r²SCAN run on Rh-Al compound RhAl in Pm3̄m, Heᵢ diffusion, at the top of the highest barrier on the 3D diffusion pathway, 2 Al and 2 Rh neighboring He finished: lower vibrational energy ħω of He perpendicular to the migration path (host atoms fixed) = 59 meV, higher He vibrational frequency ħω normal to the jump path in a rigid host lattice = 65 meV